formula	system	theory	remark	shortest bond length C-H [Å]	longest bond length C-H [Å]	bond length C-N [Å]
α-cristobalite SiO2(101) with 4.9 single silanols per nm²	C atom (in C9H23HfN2O; bonded to 3 H and N; 3.9 Å above the adsorbate-free surface's top heavy atom) of the adsorbed product of the step O-Hf(NEtMe)3* + iPrOH → O-Hf(NEtMe)2(OiPr)* + HNEtMe (earlier: Hf(NEtMe)4 binds at O-H and loses NEtMe as HNEtMe), coverage 0.61 per nm²	r2SCAN+rVV10	the product may have lower forms	1.09	1.10	1.45